DFT results

Ti₆CN₅ (P6̄m2) by PET-OMat-S (machine-learned potential) -> elastic constant C44 72.04 GPa, Poisson's ratio (Hill average) 0.271
ZrTiSi (I4/mmm) by MACE-MPA-0 (machine-learned potential) -> elastic constant C44 84.32 GPa, Poisson's ratio (Hill average) 0.256
Ti₂MoGa (P4/mmm) by PET-OMat-S (machine-learned potential) -> elastic constant C44 53.75 GPa, Poisson's ratio (Hill average) 0.313, longitudinal speed of sound in a polycrystal 5.578 km/s, transverse speed of sound in a polycrystal 2.912 km/s, elastic Debye temperature 385.4 K
Ca2AgO6I (R3) by MACE-MPA-0+D3(BJ) (machine-learned potential) -> elastic constant C44 21.20 GPa, Poisson's ratio (Hill average) 0.337, longitudinal speed of sound in a polycrystal 4.463 km/s, transverse speed of sound in a polycrystal 2.213 km/s, elastic Debye temperature 304.4 K
NaCaLaCl₆ (P3) by PET-MAD-S 1.6 (machine-learned potential) -> elastic constant C44 24.84 GPa, Poisson's ratio (Hill average) 0.299, longitudinal speed of sound in a polycrystal 4.569 km/s, transverse speed of sound in a polycrystal 2.446 km/s, elastic Debye temperature 282.8 K
ordered Ba₀.₅Sr₀.₅F (R3̄m) by DFT-LDA -> elastic constant C44 17.31 GPa, Poisson's ratio (Hill average) 0.342, longitudinal speed of sound in a polycrystal 4.203 km/s, transverse speed of sound in a polycrystal 2.059 km/s, elastic Debye temperature 232.8 K
LuTaO₄ (I4̄m2) by MACE-MPA-0 (machine-learned potential) (remark: doubtful: the cell is unstable against strain in DFT) -> elastic constant C44 31.12 GPa, Poisson's ratio (Hill average) 0.369, longitudinal speed of sound in a polycrystal 5.401 km/s, transverse speed of sound in a polycrystal 2.459 km/s, elastic Debye temperature 338.8 K
Sc₃In₃HfSe₈ (R3̄m) by DFT (PBEsol) -> elastic constant C44 26.83 GPa, Poisson's ratio (Hill average) 0.219, longitudinal speed of sound in a polycrystal 3.689 km/s, transverse speed of sound in a polycrystal 2.213 km/s, elastic Debye temperature 248.2 K
β-BiAsO₄ by PET-OMAD-S (machine-learned potential) -> elastic constant C44 40.48 GPa, Poisson's ratio (Hill average) 0.350, longitudinal speed of sound in a polycrystal 5.021 km/s, transverse speed of sound in a polycrystal 2.411 km/s, elastic Debye temperature 345.5 K
Ga₂Al₂AsBi₃ (P3m1) by DFT (PBEsol) -> elastic constant C44 19.10 GPa, Poisson's ratio (Hill average) 0.288, longitudinal speed of sound in a polycrystal 3.487 km/s, transverse speed of sound in a polycrystal 1.901 km/s, elastic Debye temperature 204.3 K
Cd₄SSeTe₂ (P3m1) by MACE-MPA-0 (machine-learned potential) -> elastic constant C44 10.83 GPa, Poisson's ratio (Hill average) 0.346, longitudinal speed of sound in a polycrystal 3.261 km/s, transverse speed of sound in a polycrystal 1.580 km/s, elastic Debye temperature 165.6 K
W₃Mn (Fm3̄m) by HSE06 hybrid DFT -> elastic constant C44 105.2 GPa, largest spin moment on one atom 3.636 μB, Poisson's ratio (Hill average) 0.327, longitudinal speed of sound in a polycrystal 4.701 km/s, transverse speed of sound in a polycrystal 2.382 km/s, elastic Debye temperature 319.2 K